Calculated properties

Q: What does TASK give for C_i near the SiO₂/4H-SiC interface on the polar c-plane faces (4.2 Å into 4H-SiC from interface 1 (Si-face (0001), SiO₂/4H-SiC), 1 C + 2 Si bonds at q = +2, 1 C + 3 Si bonds at q = -2) (remark: one site in one model; a lower state of another sort isn't counted; its depth differs with its charge; the same calculation in HSE06 missed its lab check)?
A: The trap energy E_T − E_V for the 0/-1 transition, with E_V of 4H-SiC is 2.16 eV.